Simulation summary

CoSi2(111) without adsorbates, its outer trilayer consisting of one Co plane between two Si planes, surface Si atom (bonded to 4 Co and 2 Si, and to Ta of the adsorbate; 1.5 Å below the adsorbate-free surface's top heavy atom) beside reacted TaCl5 (split into Cl3Ta (on Co and Si), Cl (on Si) and Cl (on Co and Si)), coverage 0.91 per nm² by r²SCAN ΔSCF on r²SCAN+rVV10 geometries (remark: its lab check passed, but had no case like this; other products may be lower) → silicon 2p3/2 electron binding energy below the Fermi level after calibration against a single experimental peak 99.29 eV, ΔBE(Si 2p3/2) vs. the substrate peak -0.10 eV, initial-state part of BE(Si 2p3/2) − BE(substrate Si 2p3/2) -0.09 eV, screening component of the substrate-referenced silicon 2p3/2 binding-energy shift -0.01 eV
gaseous bis(1-dimethylamino-2-methyl-2-propoxo)germanium (Ge(dmamp)2), C atom (bonded to 2 H, N and C; C-N 1.46 Å, C-C 1.54 Å), isolated molecule by r²SCAN+rVV10 → min. C-H bond distance 1.09 Å, longest C-H bond distance 1.10 Å
the gas-phase reaction Pt(MeCp)Me3 + H2O → Pt(MeCp)Me2(OH) + CH4 by r²SCAN-D4//PBE0-D3(BJ) (remark: not checked against measurements; the barrier from the reactants' complex may be much higher) → enthalpy of activation, ΔH‡, at T = 298 K for a single step, with separated reactants as the zero of enthalpy 142.1 kJ/mol
near-interface Si DB (three O back bonds) in nitrided SiO2 on Si(001), 5.9 Å into the amorphous SiO2 from interface 1, Fermi level at the VBM of Si, against H2 molecules by r²SCAN (remark: one site in one model; not checked against measurements) → defect formation energy with the hydrogen-passivated site as the starting structure, charge +1 1.97 eV, defect formation energy with the hydrogen-passivated site as the starting structure, charge 0 1.77 eV, defect formation energy with the hydrogen-passivated site as the starting structure, charge -1 3.31 eV
CaSi2 [R-3m], C on Si's site, the 6c Si site whose nearest neighbor is Si at 2.38 Å by RPBE + defect scattering theory (remark: not checked against measurements) → direction-averaged residual resistivity per atomic percent in the dilute limit 43.8 μΩ cm per at.%
diamond cubic Si [Fd-3m], Sn on Si's site next to interstitial C, charge 0, atom: Sn with 4 Si at 2.55 to 2.67 Å, part of the defect by PBEsol ΔSCF on r²SCAN geometries (remark: such values missed their lab check, which had only other elements; one k-point can split like atoms by about 0.3 eV) → Sn 3d BE shift referenced to the tin-on-silicon defect with charge 0 0.19 eV
amorphous In-Ga-Zn oxide (In:Ga:Zn = 1:2:1), O atom (bonded to 1 In and 2 Ga; 2.84 Å from the defect) at an O vacancy holding one H (charge -1; as H on metal; the missing O was bonded to 1 In, 2 Ga and 1 Zn; nearest metals Ga at 1.8 Å, In at 2.0 Å, In at 2.2 Å, Zn at 2.5 Å and In at 3.2 Å) by HSE06 on r²SCAN geometries (remark: such values missed their lab check; a learned potential made the glass; the structure isn't a minimum in HSE06; metals trap two of the electrons, and in HSE06 such forms are almost never as stable as charge +1) → ¹⁷O C_Q 5.11 MHz
the gas-phase dissociative ionization e⁻ + InCl2(NSi2H6) → InCl2 + NSi2H6⁺ (rearranged) + 2 e⁻ by r²SCAN-D4//ωB97X-D3(BJ) (remark: not checked against measurements) → thermochemical threshold E_th(0 K) 8.94 eV
near-interface V_O in a HfO2/SiO2/Si(001) heterostructure, 1.3 Å into the amorphous SiO2 from interface 4, the lower (001) face of Si against SiO2, at a site bonded to 2 Si by HSE (remark: one site in one model; a metastable level; this method missed its lab check) → vertical transition level relative to the Si valence band maximum, q = +2 → +1 0.65 eV, E_rel (q: +2 → +1, after the vertical transition) 0.45 eV, configuration-coordinate difference ΔQ between the +2 and +1 charge states 3.3 amu^½ Å
otherwise H-terminated Si0.25Ge0.75(001)-(2×1), coherently strained to Si (−3.0% strain), reaction Cl* + H* → HCl(g) (recombinative desorption) at the two atoms of one dimer (Si-Cl and Si-H), 2.36 nm² cell by rev-vdW-DF2//r²SCAN+rVV10 (remark: not checked against measurements; one random arrangement of the alloy) → reaction energy to the separated products 2.69 eV
B-Ta2O5, substitutional S impurity at the O site, on the 4e site with 2 Ta neighbours at a mean 1.91 Å by DD-RSH-CAM (remark: this charge state isn't settled) → shortest S–O bond length, q = +6 1.52 Å, displacement of S from the lattice site in charge state +6 2.11 Å, shortest S–Ta bond length, q = 0 2.33 Å, displacement of S from the lattice site in charge state 0 0.59 Å, shortest S–Ta bond length, q = -1 2.31 Å, displacement of S from the lattice site in charge state -1 0.68 Å
gaseous SiMe3(OEt), name: ethoxytrimethylsilane by ωB97M-V without VV10//ωB97X-D3(BJ) (remark: not checked against measurements) → α_iso (static, electronic) 13.9 Å³
amorphous In-Zn oxide (In:Zn = 1:5), Zn atom (bonded to 3 O; to 4 O without the defect; 2.58 Å from the defect) at an O vacancy (charge 0; the missing O was bonded to 1 In and 3 Zn; nearest metals Zn at 1.6 Å, Zn at 1.7 Å, In at 2.2 Å, Zn at 2.6 Å and Zn at 3.1 Å) by r²SCAN (remark: such values missed their lab check; a learned potential made the glass) → C_Q(⁶⁷Zn) 40.6 MHz, η_Q 0.50
titanium nickel germanide TiNiGe [Pnma], r2SCAN structure, axes b < a < c by LAK → ballistic conductance per unit area across the (001) plane 0.0557 ×10¹⁵ S/m², ballistic conductance per unit area across the (100) plane 0.0430 ×10¹⁵ S/m², ballistic conductance per unit area across the (010) plane 0.0772 ×10¹⁵ S/m², ballistic conductance per unit area across the (110) plane 0.0718 ×10¹⁵ S/m², ballistic conductance per unit area across the (101) plane 0.0506 ×10¹⁵ S/m², ballistic conductance per unit area across the (011) plane 0.0739 ×10¹⁵ S/m²
Ir [Fm-3m], substitutional Cu dopant by r²SCAN (remark: not checked against measurements) → solution energy of Cu relative to bulk Cu 0.44 eV
the reaction Ni(dmap)2* → Ni(dmap)* + dmap* on Ni/Si-terminated NiSi(111), dmap: 1-dimethylamino-2-propoxide by harmonic transition-state theory on optB88-vdW//rev-vdW-DF2 (remark: the same calculation in rev-vdW-DF2 missed its lab check on barriers; the surface itself rearranges; DFT didn't follow the whole path) → log10 of the rate constant of the forward reaction in s⁻¹ at 200 °C 11.1, log10 of the rate constant of the forward reaction in s⁻¹ at 300 °C 11.5, log10 of the rate constant of the forward reaction in s⁻¹ at 400 °C 11.8, lg(k_rev/s⁻¹) at 300 °C, site-normalised, unit coverages -15.5, log10 of the reactive sticking coefficient at 300 °C 0.0
the reaction Ti(NH2)Br3* → TiBr3* + NH2* on N/Ti-terminated TiN(100) by rev-vdW-DF2 (remark: this method puts whole depositions too far uphill) → energy change of the surface reaction, each species adsorbed on its own 1.62 eV
strontium silver germanide SrAg2Ge2 [I4/mmm], r2SCAN structure by r²SCAN → ρλ along the a axis at constant λ 18.8 ×10⁻¹⁶ Ω m², ρ₀λ product along c (constant mean free path approximation) 12.2 ×10⁻¹⁶ Ω m², resistivity times electron mean free path (same λ for all states, from the directional mean of the conductivity) 15.9 ×10⁻¹⁶ Ω m²
monocation [VO(O2)(H2O)4]⁺ in water solution, distorted pentagonal bipyramidal, singlet, ligand bound by 2 O; ligand, in any protonation state: peroxide by B3LYP-D4/C-PCM with no outer waters → V–O(ligand) distance 1.848 Å, V–O(oxido) bond length 1.576 Å, min. V–water bond length 2.089 Å, longest V–O(H2O) bond 2.269 Å
β-Si3N4(0001) with 6.0 NH2 and 6.0 NH per nm², surface N atom (bonded to 2 H and Si, and to Si of the adsorbate; donating an H bond to N; level with the adsorbate-free surface's top heavy atom) beside intact adsorbed SiH2, coverage 0.67 per nm² by PBEsol ΔSCF on r²SCAN+rVV10 geometries (remark: its lab check passed, but had no case like this) → binding energy E_b of the nitrogen 1s level with respect to the vacuum level of the surface without adsorbates (calibrated to one measured line) 403.02 eV, ΔBE(N 1s) vs. the substrate peak 2.47 eV
AsH3 adsorbed on the amorphous SiO2 surface carrying 4.1 OH per square nanometre, coverage 0.69 per nm², intact by r²SCAN+rVV10 (remark: this method missed its lab check; one small patch, and a learned potential made the glass; the surface is metastable, as it has a lower form) → adsorption energy (negative if bound) -0.42 eV
gas-phase reaction CH3C(O)OH + Si(NH2)4 → NH3 + Si(NH2)3(OC(O)(CH3)), second reactant: a molecular model of an amino group; surface modeled: silicon nitride by ωB97M-V//ωB97X-D3(BJ) (remark: not checked against measurements) → 298 K activation enthalpy for the singlet channel measured from the separated-reactant asymptote -17.7 kJ/mol
wurtzite AlN alloyed with In at 8.33% of the cation sites, (0001) film at +2% biaxial strain, one quasi-random Al44In4N48 cell, single domain by r²SCAN (remark: not checked against measurements) → C11 349 GPa, C12 107 GPa, C13 102 GPa, C33 317 GPa, C44 119 GPa
the gas-phase dissociative electron attachment e⁻ + Ru(CO)3(NH3) → Ru(CO)3⁻ + NH3 by r²SCAN-D4//ωB97X-D3(BJ) (remark: not checked against measurements) → thermochemical threshold E_th(0 K) -0.51 eV
gaseous CH2I⁺, singlet, cation of: iodomethyl radical by ωB97X-D3(BJ) → center–ligand internuclear distance R(C–H) 1.088 Å, d(C–I) 1.925 Å, angle between two C–H bonds 120 deg, hydrogen–carbon–iodine angle 120 deg
Al on Hf's site in a stack of amorphous HfO2 and amorphous SiO2 between TiN(001) electrodes with 1.7 more O per nm², 11.1 Å from the electrode's outer plane at interface 1 (with the amorphous HfO2) and 1.1 Å from the boundary between the oxides, in the amorphous HfO2, at a site bonded to 6 O, 8.6×10¹³ per cm² by LAK (remark: one site in one model) → defect charge state q at the Fermi level of the electrode -1 e, number of electrons transferred from the defect to the electrode (Bader) -0.42, aluminum Bader charge 2.60 e
bare W(110) surface, reaction SiMe3Cl → SiC3H9* + Cl* (SiMe3Cl = chlorotrimethylsilane), 1.13 nm² cell, gas at 10 Pa by transition-state theory on r²SCAN+rVV10 (remark: this method missed its lab check on sticking probabilities; with estimated vibrations) → log₁₀ of the net reaction rate per surface site (s⁻¹) at 150 °C, side reactions ignored 3.3, log₁₀ of the net reaction rate per surface site (s⁻¹) at 250 °C, side reactions ignored 2.7, log₁₀ of the net reaction rate per surface site (s⁻¹) at 350 °C, side reactions ignored 2.3, log₁₀ of the net reaction rate per surface site (s⁻¹) at 450 °C, side reactions ignored 2.0
Rh [Fm-3m], substitutional Co dopant by GGA-PBEsol (remark: this method missed its lab check) → elastic dipole P, with P_ij = P δ_ij (positive for expansion of the host) -4.5 eV
gas-phase dissociation MoO(OMe) → Mo(OMe) + O by r²SCAN-D4//ωB97X-D3(BJ) (remark: not checked against measurements) → BDE(0 K) 6.78 eV
bare W(110) versus amorphous Si3N4 with 4.3 NH2 and 4.3 NH per nm², initial uptake of WCl5 with no inhibitor, precursor at 10 Pa by transition-state theory on r²SCAN+rVV10 (no better than guessing on published processes) (remark: this method missed its lab check on sticking probabilities; first steps on ideal surfaces, not a film's selectivity; one patch of a glass that a learned potential made; the slab has a lower form; this approach missed its lab check on selectivity; uptake on W(110) may be too high) → log10 of the relative uptake rate on W(110) versus Si3N4 at 250 °C 0.0, log10 of the relative uptake rate on W(110) versus Si3N4 at 400 °C 0.0, log10 of the relative uptake rate on W(110) versus Si3N4 at 550 °C 0.0
gaseous Ga(OEt)2, name: diethoxogallium by binary-encounter-Bethe (BEB) theory on Hartree-Fock orbitals with an ωB97M-V threshold (remark: not checked against measurements) → total electron ionization cross section at 70 eV 16.1 Å², total electron ionization cross section at 100 eV 16.1 Å², total electron ionization cross section at 200 eV 13.3 Å², total electron ionization cross section at 500 eV 8.18 Å², total electron ionization cross section at 1000 eV 5.09 Å²
CH3CH(CH3)NCHCHNC(CH3)CH3 adsorbed on Al/Co-terminated CoAl(110) by optB88-vdW//rev-vdW-DF2 (remark: the same calculation in rev-vdW-DF2 missed its lab check) → E_form (ref. CH4(g), NH3(g), H2(g)) 5.63 eV